Computed values

- SiGe (F-43m) with Tl on 6.25% of the Ge sites (1.5×10²¹ cm⁻³), ordered alloy, periodic array of neutral dopants, at the undoped r2SCAN lattice, no spin-orbit coupling: HSE06 on r2SCAN geometries (remark: this method missed its lab check) theoretical shift in bandgap energy from the undoped to the doped crystal (host-like band edges) -0.219 eV
- Si-doped GaAs (F-43m, 6.25% of Ga sites substituted, 1.4×10²¹ cm⁻³), periodic array of neutral dopants, at the undoped r2SCAN lattice, no spin-orbit coupling: r²SCAN (remark: the same calculation in HSE06 missed its lab check) theoretical shift in bandgap energy from the undoped to the doped crystal (host-like band edges) -0.052 eV
- ZnO (space group P63mc) with 2.08% Al occupancy of the Zn sites (8.8×10²⁰ Al atoms per cm³), periodic array of neutral dopants, at the undoped r2SCAN lattice, no spin-orbit coupling: r²SCAN (remark: the same calculation in HSE06 missed its lab check) theoretical shift in bandgap energy from the undoped to the doped crystal (host-like band edges) -0.002 eV
- Ge-site-doped SiGe (F-43m) with 7.3×10²⁰ Al atoms per cm³ (3.12% of that sublattice), ordered alloy, periodic array of neutral dopants, at the undoped r2SCAN lattice, no spin-orbit coupling: r²SCAN (remark: the same calculation in HSE06 missed its lab check) theoretical shift in bandgap energy from the undoped to the doped crystal (host-like band edges) -0.047 eV
- silicon-doped R3m InGaZnO4 with a dopant concentration of 1.4×10²¹ cm⁻³ (11.1% of the gallium sites), crystal with Ga and Zn in separate layers, periodic array of neutral dopants, at the undoped r2SCAN lattice, no spin-orbit coupling: HSE06 on r2SCAN geometries (remark: this method missed its lab check) theoretical shift in bandgap energy from the undoped to the doped crystal (host-like band edges) -0.131 eV
- cubic In2O3 (space group Ia-3) in which Al replaces 1.56% of the In atoms (4.8×10²⁰ cm⁻³), periodic array of neutral dopants, site beside 6 O, at the undoped r2SCAN lattice, site symmetry -3, no spin-orbit coupling: LAK on r2SCAN geometries (remark: the same calculation in HSE06 missed its lab check; another form is close in energy, and other methods may prefer it) theoretical shift in bandgap energy from the undoped to the doped crystal (host-like band edges) -0.005 eV
- Ge (Fd-3m) with Sn on 1.85% of the Ge sites (8.1×10²⁰ cm⁻³), periodic array of neutral dopants, at the undoped r2SCAN lattice, no spin-orbit coupling, conduction band edge taken at L: r²SCAN (remark: the same calculation in HSE06 missed its lab check; other states lie between the host-like edges; the band edge that is followed isn't the host's outermost in this method) theoretical shift in bandgap energy from the undoped to the doped crystal (host-like band edges) -0.007 eV
- InP (F-43m) with Se on 3.12% of the P sites (6.1×10²⁰ cm⁻³), periodic array of neutral dopants, at the undoped r2SCAN+rVV10 lattice, no spin-orbit coupling: TASK on r2SCAN geometries (remark: the same calculation in HSE06 missed its lab check) theoretical shift in bandgap energy from the undoped to the doped crystal (host-like band edges) -0.039 eV